[HSE] quartz (SiO2) (P3221), complex of Ge incorporated on the Si sublattice and P incorporated on the Si sublattice, charge 0, spin 1/2, about C1 symmetry, nucleus: O with 1 Si at 1.60 Å and 1 Ge at 1.78 Å, 1.78 Å from the atom with the most spin, the lower in isotropic coupling's size of 2 such (remark: this charge is never the stable one): isotropic ¹⁷O hyperfine coupling a = -66.7 MHz, axial ¹⁷O hyperfine coupling b (A∥ = a + 2b) = -7.55 MHz, quadrupole coupling eQVzz/h of ¹⁷O = -6.11 MHz, field-gradient asymmetry η = 0.31, net spin on the atom (in its Voronoi cell) = 0.046 electrons, net s spin on the atom (in its PAW sphere) = 0.007 electrons
[HSE] monoclinic HfO2 (P21/c), Fe incorporated on the Hf sublattice, charge +1, spin 5/2, about C1 symmetry, nucleus: O with 1 Fe at 1.80 Å and 2 Hf at 2.15 to 2.19 Å, 1.8 Å from the atom with the most spin: isotropic ¹⁷O hyperfine coupling a = -6.53 MHz, axial ¹⁷O hyperfine coupling b (A∥ = a + 2b) = -4.16 MHz, quadrupole coupling eQVzz/h of ¹⁷O = -5.31 MHz, field-gradient asymmetry η = 0.22, net spin on the atom (in its Voronoi cell) = 0.121 electrons, net s spin on the atom (in its PAW sphere) = 0.004 electrons